First-principles data

Formula	System	Theory	Remark	Result
interstitial Au in amorphous W36Si14N50	relaxed from the largest voids, mean over sites	PBEsol on r2SCAN geometries	not checked against measurements; a learned potential made the glass; the glass settled further at some sites	solution energy with bulk gold as the reference state 1.12 eV
rock-salt SrO with 2 Ba for Sr in 16 formula units	one quasi-random cell, stress-free, space group Fmmm, pseudocubic axes a ≤ b ≤ c	PBEsol on r2SCAN+rVV10 geometries	not checked against measurements	average a-axis dynamical effective charge of barium 2.75 e; bb component of the Born effective charge tensor averaged over Ba sites 2.75 e; site-averaged BEC of Ba along c 2.73 e; average a-axis dynamical effective charge of strontium 2.46 e; bb component of the Born effective charge tensor averaged over Sr sites 2.46 e; site-averaged BEC of Sr along c 2.46 e
H-terminated Si(100)-(2×1) with one H per dimer atom	reaction Si-H* + SiH2(NHtBu)2 → Si-SiH2(NHtBu)* + tBuNH2 (ligand exchange on a hydrogen-ended surface), 1.18 nm² cell	r2SCAN+rVV10	crowded by its periodic images; the saddle may be that of another motion	ZPVE correction to ΔE‡ referenced to the adsorbed reactants 0.11 eV; ZPE contribution to the barrier height measured from the separated reactants 0.11 eV
amorphous In-Ga-Zn-O (In:Ga:Zn = 2:1:2)	In atom (neighbours O at 2.02, 2.13, 2.14, 2.16 and 2.42 Å; nearest metal Zn at 3.17 Å), defect-free, quenched sample 7	HSE06 ΔSCF on r2SCAN geometries	not checked against measurements; a learned potential made the glass	XPS chemical shift ΔE_b of the In 3d level relative to its mean in the defect-free film 0.18 eV
α-cristobalite SiO2(101) slab bearing 4.9 single silanols (≡Si-OH) per square nanometer of surface	band of the Ta-O stretch of OH bonded to Ta (the lower in wavenumber of 2 such; one mode per cell) at the reacting site before the step Ta-O-H* + HfCl4 → Ta-O-HfCl3* + HCl (earlier: TaCl5 binds at O-H and loses Cl as HCl, then H2O replaces the grafted group's Cl with OH, releasing HCl (four times)), 1.6 nm² cell	GGA-PBEsol	-	average interatomic distance in the bonds that stretch 2.002 Å
N vacancy with added H near the Si2N2O/Si(001) interface	0.2 Å into the Si from interface 1	HSE	one site in one model; this method missed its lab check	A_iso(29Si) of the atom with the highest spin population, q = +1 -282.9 MHz
HCOOH* → HCOO* + H* on Ir(111) with 1.9 hfac ligands per nm² preadsorbed	1.61 nm² cell, hfac: hexafluoroacetylacetonate	harmonic transition-state theory on r2SCAN+rVV10//rev-vdW-DF2	the same calculation in rev-vdW-DF2 missed its lab check on clean surfaces' barriers; any barrier to entering the layer is left out	log₁₀ of the reaction probability per gas-surface collision at 300 °C, without blocking by the layer 0.0
zircon-type ZrSiO4	H–Y complex (H_i–Y_Zr), in its lowest form at each charge	HSE	not checked against measurements	ΔE^f (q = 0, hydrostatic, ΔV/V_0 = -1.5%) 209 meV; ΔE^f (q = 0, hydrostatic, ΔV/V_0 = +1.5%) -208 meV; strain-induced shift in formation energy under -2% in-plane biaxial strain on (001), charge state q = 0 426 meV; strain-induced shift in formation energy under +2% in-plane biaxial strain on (001), charge state q = 0 -385 meV; E_form(ε = -1%) − E_form(ε = 0), uniaxial σ ∥ [100], q = 0, lowest-energy orientation 66 meV; E_form(ε = +1%) − E_form(ε = 0), uniaxial σ ∥ [100], q = 0, lowest-energy orientation -130 meV
Mo(110)/wz-Al0.67Sc0.33N(0001)/Mo(110) heterostructure under short-circuit conditions	8 cation planes thick, ordered alloy with zigzag chains of the rarer cation, bcc Mo strained to fit the film, abrupt single-domain model, with 1/3 N added for each outermost cation at its top interface, polarized toward the top interface	TASK on r2SCAN+rVV10 geometries	the same calculation in HSE06 missed its lab check	n-type SBH (polarization away from the interface) 1.38 eV; electron barrier Φ_e at the interface with positive bound polarization charge 1.94 eV; hole Schottky barrier height with polarization pointing away from the interface 2.62 eV; p-type SBH (polarization into the interface) 2.05 eV
rearranged, otherwise bare β-Si3N4(0001) slab with Cl adatoms at an areal density of 5.3 nm⁻²	removal of one surface atom as SiCl4(g), 1.50 nm² cell	rev-vdW-DF2//r2SCAN+rVV10	not checked against measurements; a rebuilt layer, which a real surface needn't reach; an upper bound	removal energy at the easiest site found, with any ligands taken from the surface 7.91 eV
cubic Y2O3	vacancy–Si complex (V_Y–Si_Y), charge -2, on the Y site with 6 O at 2.25 to 2.33 Å, atom: O with 3 Y at 2.13 to 2.22 Å, 2.6 Å from the defect	r2SCAN ΔSCF	such values missed their lab check	O 1s XPS chemical shift relative to the defect-free host -1.26 eV; initial-state contribution to the O 1s core-level shift relative to the perfect crystal -1.27 eV; final-state contribution to the O 1s core-level shift relative to the perfect crystal 0.01 eV
MoS2 nanosheet one layer thick, carrying 1.4 H adatoms per square nanometre	reaction H(g) → H(surface), 1.40 nm² cell	rev-vdW-DF2//r2SCAN+rVV10	not checked against measurements	mean ΔE_rxn from zero up to this coverage -1.13 eV